transition-state theory on rev-vdW-DF2//r2SCAN+rVV10 predicts that the etch step (*NH)SiF2(CH3) + HF(g) + NH3(g) → *NH2 + NH3(g) + SiF3(CH3)(g) (HF breaking the last Si-N back bond, with NH3 as the proton's relay) on α-cristobalite SiO2(101) slab terminated by 4.9 single Si–OH groups per nm² of surface (computational cell spanning 1.63 nm² in the surface plane) (remark: r2SCAN+rVV10 missed its lab check on barriers; a lower path may exist; a proton is already shared or passed in the adsorbed state; the products lie above the transition state) has a log base 10 of the per-second reaction rate constant of the adsorbed species at 25 °C of 3.8, a log base 10 of the per-second reaction rate constant of the adsorbed species at 250 °C of 8.0 and a log base 10 of the per-second reaction rate constant of the adsorbed species at 600 °C of 10.2. transition-state theory on HSE06-D3(BJ)//r2SCAN+rVV10 gives the ligand transfer F* + Si(CH3)4 → CH3* + SiF(CH3)3, which hands CH3 to a top Hf atom (originally bonded to 6 F) on HfF4(-111) (simulation cell with a 1.78 nm² cross-section parallel to the surface) (remark: r2SCAN+rVV10 missed its lab check on barriers) a log10 of the kinetic constant in s⁻¹ for the adsorbed molecule passing over the barrier at 150 °C of -4.9, a log10 of the kinetic constant in s⁻¹ for the adsorbed molecule passing over the barrier at 250 °C of -1.6 and a log10 of the kinetic constant in s⁻¹ for the adsorbed molecule passing over the barrier at 350 °C of 0.6. transition-state theory on rev-vdW-DF2//r2SCAN+rVV10 gives the etch step *OH + *OH → *O + H2O(g) (H2O forming from OH and a neighbouring OH; once the site has reacted with 2 HF) on clean wurtzite ZnO(10-10) surface (computational cell spanning 1.34 nm² in the surface plane) (remark: not checked against measurements; the initial surface may have a lower form; the products lie above the transition state) a log10(k/s⁻¹) for barrier crossing at 25 °C of -12.6, a log10(k/s⁻¹) for barrier crossing at 250 °C of -1.5 and a log10(k/s⁻¹) for barrier crossing at 600 °C of 4.5. transition-state theory on HSE06-D3(BJ)//r2SCAN+rVV10 gives the reaction Ge-H* + Hf(NEtMe)4 → Ge-NEtMe* + HfH(NEtMe)3 (ligand's swap with surface hydrogen) on Ge(100)-(2×1), with one H on each dimer atom (1.28 nm² cell) (remark: not checked against measurements; crowded by its periodic images; the products lie above the transition state) a log10[k(100 °C)/s⁻¹], starting from the adsorbed state of -0.8, a log10[k(200 °C)/s⁻¹], starting from the adsorbed state of 2.0, a log10[k(300 °C)/s⁻¹], starting from the adsorbed state of 3.9 and a log10[k(400 °C)/s⁻¹], starting from the adsorbed state of 5.2. transition-state theory on HSE06-D3(BJ)//r2SCAN+rVV10 predicts that the reaction C2H5* + H* → C2H6(g) (recombinative desorption) at two bonded surface atoms (In-C2H5 and N-H) on InN (10-10) surface, otherwise clean (cell cross-section 1.61 nm² parallel to the surface) (remark: r2SCAN+rVV10 missed its lab check on barriers) has a log10 of the rate constant in s⁻¹ at 400 °C of -4.3, a log10 of the rate constant in s⁻¹ at 550 °C of -1.1 and a log10 of the rate constant in s⁻¹ at 700 °C of 1.2. transition-state theory on r2SCAN+rVV10 predicts that the reaction GeH3SiH3(g) + H* → GeH3* + SiH4(g) (exchange with a surface group; the molecule's Ge atom gives one of its own H atoms to the leaving group, and takes the surface's) at a surface Ge atom next to Si on 2×1-reconstructed silicon (001) surface passivated with hydrogen (calculated in a cell of 2.36 square nanometers) (remark: not checked against measurements) has a base-10 log of the elementary-step rate constant, in s⁻¹, from the adsorbed initial state at 800 °C of 6.6. transition-state theory on HSE06-D3(BJ)//r2SCAN+rVV10 predicts that the reaction Br* + H* → HBr(g) (recombinative desorption) at an adatom and the nearest rest atom (Ge-Br and Sn-H) on otherwise clean 2×2 adatom reconstruction of Ge(111) (cell cross-section 1.66 nm² parallel to the surface) (remark: r2SCAN+rVV10 missed its lab check on barriers; the products lie above the transition state) has a log10 of the rate constant in s⁻¹ at 300 °C of 3.7, a log10 of the rate constant in s⁻¹ at 400 °C of 5.1 and a log10 of the rate constant in s⁻¹ at 500 °C of 6.1. transition-state theory on rev-vdW-DF2//r2SCAN+rVV10 predicts that the reaction O-H* + ZnEt2 → O-ZnEt* + C2H6 (first ligand exchange) on β-Si3N4(0001) with 6.0 surface OH and 6.0 surface NH species per square nanometre (cell cross-section 1.50 nm² parallel to the surface) (remark: r2SCAN+rVV10 missed its lab check on barriers) has a log10[k(100 °C)/s⁻¹], starting from the adsorbed state of 4.7, a log10[k(200 °C)/s⁻¹], starting from the adsorbed state of 6.5, a log10[k(300 °C)/s⁻¹], starting from the adsorbed state of 7.6 and a log10[k(400 °C)/s⁻¹], starting from the adsorbed state of 8.4.